Calculated properties

When Zr2AuCd intermetallic [P4mm] is calculated with r²SCAN, the ρ(300 K) is 21 μΩ-cm.
We ran LDA on ScCd2 intermetallic [P6/mmm] and found that its N(E) within ~0.2 eV of EF is 0.720 states/eV per atom, its Fermi velocity averaged over the Fermi surface is 4.862 10⁵ m/s, its arithmetic mean of the Voigt and Reuss shear moduli is 41.50 GPa, its Young's modulus E in the Hill approximation is 106.6 GPa, its elastic modulus C11 is 167.4 GPa and its elastic modulus C12 is 62.76 GPa.